DFT results

Compound; Space group; System; Functional; Remark; Surface energy per unit area [J/m²]
Pr3Lu3CrSbTe; P-62m; (10-10) surface; r2SCAN; -; 0.86
NbTe5; Cmcm; (021) surface; r2SCAN+rVV10; -; 0.27
Ti5Fe6Ga; Cmmm; (100) surface, spin polarisation off; r2SCAN; -; 2.87
Mg2SiO4; I4/mmm; (110) surface; r2SCAN; perhaps lowered by a distortion; 0.44
Sr2Cu2O5; Pbam; (111) surface; r2SCAN; -; 1.07
SnNbO3F; Pna2_1; (010) surface; r2SCAN; -; 0.30
V3Zn2N; P4_132; (111) surface; r2SCAN; -; 2.58
ErCrCoSi2; P4/nmm; (102) surface; r2SCAN; -; 1.89
GeP2; Pbam; (100) surface; r2SCAN; -; 0.04
Ti2CrMn; Fm-3m; (331) surface; r2SCAN; -; 2.18
SrAu2S2; I4_1/amd; (103) surface; r2SCAN; -; 0.45
AsSeS; C2/m; (111) surface; r2SCAN+rVV10; perhaps lowered by a distortion; 0.15